DFT results

cubic Rb2WO6Te(110) surface [P-43m, #215]
functional: r2SCAN
surface energy: 0.6 J/m²

monoclinic B3O2F5 [P21, #4]
functional: QSGW
computed band gap: 15.2 eV

ScTeS [P-1], temperature: 600, bands: hse06, carriers: holes, doping: 19
functional: r2SCAN's bands fitted to HSE06's (with spin-orbit coupling)
band gap of the bands used, in HSE06 with spin-orbit coupling: 1.04 eV

trigonal Ac2O3 (actinium oxide) [P-3m1, #164], (01-12) facet
functional: r2SCAN
surface energy: 0.8 J/m²

cubic Y8Rh7 intermetallic [Pm-3m, #221]
functional: r2SCAN
net magnetic moment: 0.0 μB per atom

triclinic NiFe3P10S2 [P-1, #2]
functional: PBEsol
volume: 14 Å³ per atom

tetragonal CsGaP (cesium gallium phosphide) [P42/mcm, #132]
functional: HSEsol
volume: 46 Å³ per atom

tetragonal Hg3ZnS4 (mercury zinc sulfide) [I-42m, #121], temperature: 600, bands: hse06, carriers: electrons, doping: 19
functional: AMSET without the carriers' screening of phonons (r2SCAN's bands fitted to HSE06's, with spin-orbit coupling)
Seebeck coefficient with 10¹⁹ electrons per cm³ at 600 K by AMSET: -132 μV/K
peak power factor with electrons at 600 K by AMSET: 3.0 μW/(cm K²)
peak power factor with electrons at 600 K by AMSET along the best axis: 3.1 μW/(cm K²)
ratio of the best axis's peak power factor with electrons at 600 K by AMSET to the worst axis's at that doping: 1.1
peak figure of merit with electrons at 600 K for an assumed lattice: 0.16

hexagonal MoReOs6 intermetallic [P-6m2, #187]
functional: time-dependent r2SCAN
main peak of electron energy loss by TDDFT: 30.0 eV

ThCr2Si2-type RbCo2Se2 [I4/mmm]
functional: r2SCAN
volume: 22 Å³ per atom

monoclinic La5Mo2O12 (lanthanum molybdenum oxide) [C2, #5]
functional: r2SCAN+U with independent particles and r2SCAN+U's gap
electronic permittivity by independent particles: 4.81
absorption coefficient at 589 nm: 0.77 per μm
limiting solar efficiency of a film 30 nm thick: 1.7 %

tetragonal LiBiTe2 (lithium bismuth telluride) [I41/amd, #141]
functional: r2SCAN+rVV10
volume: 30 Å³ per atom